{"compound": "(111)-oriented Cd3Hg2CaF12 surface", "space_group": "Pmm2", "method": "r²SCAN+rVV10", "surface energy per unit area [J m⁻²]": 0.71}
{"compound": "NbTaTi2HfC4N", "space_group": "Cm", "method": "DFT-r2SCAN", "bulk modulus B [GPa]": 284}
{"compound": "In2C3N6", "space_group": "R-3c", "method": "DFT-r2SCAN", "shear elastic modulus [GPa]": 31, "tensile modulus [GPa]": 82}
{"compound": "(101)-oriented PbRb2Te2 surface", "space_group": "Ibam", "method": "DFT-r2SCAN", "E_vac − E_VBM [eV]": 3.80}
{"compound": "(110)-oriented lead-tin yellow type I surface", "space_group": "P4_2/mbc", "method": "DFT-r2SCAN", "E_vac − E_VBM [eV]": 4.96}
{"compound": "Bi2O6S", "space_group": "C2/c", "method": "DFT-r2SCAN", "net spin moment [Bohr magnetons per atom]": 0.00}
{"compound": "CsRb2VSe3S", "space_group": "Pnma", "system": "(010) surface", "method": "the study of adsorption in HSE06 (starting from r²SCAN+rVV10's structures)", "E_ads(H) from HSE06 [eV]": 0.17}
{"compound": "MgCs2Se2", "space_group": "Ibam", "method": "DFT-HSE06", "calculated smallest direct band-gap energy Eg,dir [eV]": 3.62, "calculated Eg (with SOC) [eV]": 3.31}
{"compound": "Be5Sb2Te4", "space_group": "I41/amd", "method": "r²SCAN+rVV10", "bulk modulus B [GPa]": 59}
{"compound": "CdBi9Ca4SbO30", "space_group": "P3", "method": "HSEsol", "calculated Eg (with SOC) [eV]": 2.72, "mass per unit volume [g/cm^3]": 7.24, "ΔE vs. competing phases [meV per atom]": 48}
{"compound": "Al3CoO6", "space_group": "Cm", "method": "DFT-r2SCAN", "bulk modulus B [GPa]": 207}
{"compound": "Ru8HgTl7O28", "space_group": "R-3m", "method": "DFT-r2SCAN", "bulk modulus B [GPa]": 172}
{"compound": "(01-19)-oriented Ga2SiS2 surface", "space_group": "P-3m1", "method": "r²SCAN+D4", "remark": "may be polar", "surface energy per unit area [J m⁻²]": 0.87}
{"compound": "(10-11)-oriented Mo2Nb3Si3C surface", "space_group": "P6_3/mcm", "method": "DFT-r2SCAN", "E_vac − EF [eV]": 4.11}
{"compound": "AlZnRbF6", "space_group": "Pnma", "method": "DFT-HSE06", "calculated band-gap energy [eV]": 7.65}
{"compound": "Sr3NaSiS3", "space_group": "Pban", "method": "DFT-r2SCAN", "clamped-ion permittivity ε∞ computed with the r2SCAN functional": 4.92}
{"compound": "K2NiF4-type calcium orthogermanate", "space_group": "I4/mmm", "method": "DFT-HSE06", "calculated smallest direct band-gap energy Eg,dir [eV]": 5.70}
{"compound": "ordered Cs2In1.5Al0.5SiP4", "space_group": "I222", "method": "DFT-HSE06", "calculated band-gap energy [eV]": 2.23}
{"compound": "Zr2O9As2", "space_group": "C2/m", "method": "DD-r²SCANH with spin-orbit coupling", "lowest direct band-to-band transition energy minus band gap in DD-r2SCANH [eV]": 0.00}
{"compound": "magnesium arsenide", "space_group": "C2/m", "method": "r²SCAN+rVV10", "calculated band-gap energy [eV]": 1.54, "experimental value": "Mg3As2 (cubic, Ia-3): band gap = 2.6 eV"}
{"compound": "Be4HgTe5", "space_group": "I-4", "method": "DFT-r2SCAN", "atomic volume [Å³/atom]": 24.7}
{"compound": "Zr2LiN3", "space_group": "P3_112", "method": "DD-r²SCANH with spin-orbit coupling", "lowest direct band-to-band transition energy minus band gap in DD-r2SCANH [eV]": 0.27}
{"compound": "Sc2GeSe", "space_group": "Cmcm", "method": "DFT-r2SCAN", "mass per unit volume [g/cm^3]": 5.08, "ΔE vs. competing phases [meV per atom]": 45, "cohesive energy [eV per atom]": 5.00, "N(EF) [per eV per atom]": 0.40}
{"compound": "Zr16Ge16Sb5As2Te9", "space_group": "P2", "method": "DFT-r2SCAN", "shear elastic modulus [GPa]": 64, "tensile modulus [GPa]": 158}
{"compound": "Zr3AlSi2Te3", "space_group": "Pmmn", "method": "r²SCAN+rVV10", "atomic volume [Å³/atom]": 21.4}
{"compound": "(10-10)-oriented WHf2C3 surface", "space_group": "P6_3/mmc", "method": "the study of adsorption in HSE06 (starting from r²SCAN's structures)", "E_ads(H) from HSE06 [eV]": -1.00, "E_ads(N) from HSE06 [eV]": -1.27, "E_ads(H) − E_ads(N) (HSE06) [eV]": 0.27}
{"compound": "RhPdCu2ZnAl3", "space_group": "P4mm", "system": "(110) surface", "method": "DFT-r2SCAN", "remark": "on (110), next to Rh", "kinetic barrier to dissociation of surface-bound H2 with the r2SCAN meta-GGA [eV]": 0.01, "r2SCAN dissociative adsorption energy of H2 (adjacent fragments) [eV]": -0.61, "H2 dissociation TS energy (r2SCAN) [eV]": -0.38}
{"compound": "KNaGa2O4", "space_group": "I-4", "method": "DFT-HSE06", "formation energy from the elements [eV per atom]": -1.89}
{"compound": "Na2PtAl2", "space_group": "R-3m", "method": "DFT-r2SCAN", "formation energy from the elements [eV per atom]": -0.45}
{"compound": "(111)-oriented L21 SnTiPd2 surface", "method": "DFT-r2SCAN", "E_vac − EF [eV]": 4.77}
{"compound": "(011)-oriented Pd6Ge2Te surface", "space_group": "Pnma", "method": "RPBE", "Ead of H using RPBE [eV]": -0.04}
{"compound": "Ga4Zr14CsSi8Sb2", "space_group": "Immm", "method": "DFT-r2SCAN", "bulk modulus B [GPa]": 100}